melt-quenched amorphous InGaZnO₄ (quench rate 270 K/ps), Zn atom (neighbours O at 1.85, 1.93, 2.06 and 2.16 Å; nearest metal In at 2.98 Å; 2.73 Å from the defect) at interstitial H (charge +1; as a hydroxyl; nearest metals Zn at 2.6 Å, Zn at 2.6 Å, Zn at 2.7 Å, In at 2.9 Å and Ga at 3.1 Å) / LAK on r2SCAN geometries (remark: such values missed their lab check; a learned potential made the glass) / ⁶⁷Zn quadrupole coupling C_Q (eQV_zz/h): -33.3 MHz / electric-field-gradient (EFG) asymmetry η: 0.71